First-principles data

tungsten molybdenum selenide (WMo₃Se₈) (P-6m2) by rev-vdW-DF2 → calculated density 7.44 g/cm^3, energy above the convex hull of competing phases 0 meV per atom
tungstic oxide (WO₃) (R3c) by r2SCAN+rVV10 → calculated density 7.47 g/cm^3, energy above the convex hull of competing phases 11 meV per atom, atomisation energy per atom 6.56 eV atom⁻¹; vs experimental value: WO3 (P21/c): density 7.16 g/cm³ (crystalline, approximate), cohesive energy 2439.8 kJ/mol (standard enthalpy of atomisation at 298 K)
B2 HfCo (Pm-3m) by DFT-r2SCAN → calculated density 12.39 g/cm^3, energy above the convex hull of competing phases -169 meV per atom, atomisation energy per atom 5.96 eV atom⁻¹, density of states at the Fermi energy 0.38 per eV per atom
monoclinic distrontium silicate by DFT-r2SCAN → calculated density 4.54 g/cm^3, energy above the convex hull of competing phases -59 meV per atom, atomisation energy per atom 6.10 eV atom⁻¹; vs experimental value: Sr2SiO4 (phase not stated): density 4.5 g/cm³
hafnium vanadium oxide (HfV₂O₆) (C2/m) by r2SCAN+U → calculated density 5.10 g/cm^3, energy above the convex hull of competing phases 57 meV per atom
1T-titanium(IV) selenide by optB88-vdW → calculated density 5.14 g/cm^3, energy above the convex hull of competing phases -37 meV per atom, density of states at the Fermi energy 0.30 per eV per atom; vs experimental value: density 5.26 g/cm³ (hexagonal)
AgIn₃As₂Te₂ (P-4m2) by r2SCAN+rVV10 → calculated density 5.80 g/cm^3, energy above the convex hull of competing phases 10 meV per atom, atomisation energy per atom 3.11 eV atom⁻¹, density of states at the Fermi energy 0.00 per eV per atom
BaCa(O₂)₂ (P-1) by DFT-r2SCAN → calculated density 4.44 g/cm^3, energy above the convex hull of competing phases 63 meV per atom, atomisation energy per atom 4.62 eV atom⁻¹
Pr15ScI16O80 (C2) by DFT-r2SCAN → calculated density 5.51 g/cm^3, energy above the convex hull of competing phases 64 meV per atom
La₄Rh₃ intermetallic (I-43d) by DFT-r2SCAN → calculated density 7.90 g/cm^3, energy above the convex hull of competing phases -5 meV per atom, atomisation energy per atom 5.31 eV atom⁻¹, density of states at the Fermi energy 0.73 per eV per atom
Ba2Pt3Ga5 (Ibam) by DFT-r2SCAN → calculated density 9.51 g/cm^3, energy above the convex hull of competing phases 30 meV per atom, atomisation energy per atom 4.32 eV atom⁻¹, density of states at the Fermi energy 0.40 per eV per atom
gallium vanadium nitride (Ga₃₅VN₃₆) (P3m1) by DFT-r2SCAN → calculated density 6.06 g/cm^3, energy above the convex hull of competing phases 20 meV per atom, atomisation energy per atom 4.49 eV atom⁻¹
magnesium manganese niobium oxide (Mg₂MnNb₂O₈) (C2/c) by DFT-r2SCAN → calculated density 4.71 g/cm^3, energy above the convex hull of competing phases 5 meV per atom, atomisation energy per atom 6.08 eV atom⁻¹
protactinium iridium boride (Pa₂Ir₆B) (Fm-3m) by DFT-PBEsol → calculated density 19.33 g/cm^3, energy above the convex hull of competing phases -15 meV per atom, density of states at the Fermi energy 0.48 per eV per atom
Sc₃GeN₂ (P6₃/mmc) by DFT-HSE06 → calculated density 4.69 g/cm^3, energy above the convex hull of competing phases 48 meV per atom
Mg4Ag3Tl (P4/mmm) by DFT-r2SCAN → calculated density 6.66 g/cm^3, energy above the convex hull of competing phases 12 meV per atom, atomisation energy per atom 2.35 eV atom⁻¹, density of states at the Fermi energy 0.29 per eV per atom
holmium niobium silicide (Ho₂Nb₃Si₄) (P2₁/c) by DFT-r2SCAN → calculated density 7.46 g/cm^3, energy above the convex hull of competing phases -81 meV per atom, density of states at the Fermi energy 0.45 per eV per atom
Ta₃W₄ intermetallic (I4/mmm) by DFT-r2SCAN → calculated density 18.19 g/cm^3, energy above the convex hull of competing phases 17 meV per atom, atomisation energy per atom 8.06 eV atom⁻¹, density of states at the Fermi energy 0.51 per eV per atom
AgCuHgSiS4 (Pc), no spin by r2SCAN+rVV10 → calculated density 5.37 g/cm^3, atomisation energy per atom 3.60 eV atom⁻¹
CsLaP₂S₆ (P2₁/c) by DFT-r2SCAN → calculated density 3.23 g/cm^3, energy above the convex hull of competing phases -22 meV per atom, atomisation energy per atom 4.12 eV atom⁻¹
scandium silver silicide (Sc₂AgSi₂) (P4/mbm) by DFT-r2SCAN → calculated density 4.74 g/cm^3, energy above the convex hull of competing phases 34 meV per atom, atomisation energy per atom 4.71 eV atom⁻¹, density of states at the Fermi energy 0.51 per eV per atom
BaPo (Fm-3m) by DFT-r2SCAN → calculated density 6.16 g/cm^3, energy above the convex hull of competing phases -281 meV per atom, atomisation energy per atom 3.99 eV atom⁻¹; vs experimental value: density 6.3 g/cm³ (halite type)
calcium bismuth oxide (Ca₃Bi₂O) (Cmcm) by r2SCAN+rVV10 → calculated density 5.83 g/cm^3, energy above the convex hull of competing phases 38 meV per atom, atomisation energy per atom 4.12 eV atom⁻¹, density of states at the Fermi energy 0.13 per eV per atom
PdSn₂ intermetallic (Pnnm) by DFT-r2SCAN → calculated density 8.39 g/cm^3, energy above the convex hull of competing phases 38 meV per atom, atomisation energy per atom 3.84 eV atom⁻¹, density of states at the Fermi energy 0.40 per eV per atom
rhodium aluminum germanide (RhAlGe) (P2₁/m) by DFT-r2SCAN → calculated density 6.79 g/cm^3, energy above the convex hull of competing phases 292 meV per atom, density of states at the Fermi energy 0.43 per eV per atom
cadmium zinc selenide (Cd₃ZnSe₄) (P-43m) by r2SCAN+rVV10 → calculated density 5.57 g/cm^3, energy above the convex hull of competing phases 9 meV per atom, atomisation energy per atom 2.80 eV atom⁻¹
Bi2SeS2 (Pnma) by rev-vdW-DF2 → calculated density 7.14 g/cm^3, energy above the convex hull of competing phases 9 meV per atom
OI-hafnium dioxide by DFT-r2SCAN → calculated density 10.55 g/cm^3, energy above the convex hull of competing phases 15 meV per atom, atomisation energy per atom 7.80 eV atom⁻¹; vs experimental value: HfO2 (monoclinic, P21/c): cohesive energy 7.81 eV per atom (atomization enthalpy at 298 K, thermochemical cycle); HfO2 (tetragonal, P42/nmc): density 10.01 g/cm³ (high-temperature phase)
lithium nickel antimonide (LiNi₄Sb₁₂) (Im-3) by r2SCAN+rVV10 → calculated density 7.28 g/cm^3, energy above the convex hull of competing phases 51 meV per atom, atomisation energy per atom 3.35 eV atom⁻¹, density of states at the Fermi energy 0.55 per eV per atom
Ti₅Ga₄ intermetallic (P6₃/mcm) by DFT-r2SCAN → calculated density 5.98 g/cm^3, energy above the convex hull of competing phases 18 meV per atom, atomisation energy per atom 4.36 eV atom⁻¹, density of states at the Fermi energy 0.84 per eV per atom
lithium scandium chromium oxide (LiScCr₂O₈) (C2/m) by r2SCAN+U → calculated density 3.12 g/cm^3, energy above the convex hull of competing phases -17 meV per atom
scandium indium oxide (Sc₄In₂O) (I4/mmm) by r2SCAN+rVV10 → calculated density 4.99 g/cm^3, energy above the convex hull of competing phases 63 meV per atom, atomisation energy per atom 4.85 eV atom⁻¹, density of states at the Fermi energy 0.19 per eV per atom